DFT results

scandium tantalum oxide ScTaO4 [Cmmm, orthorhombic]
functional: DFT-PBE
remark: doubtful: it includes the strain energy of another functional's geometry
energy of formation: -3.13 eV/atom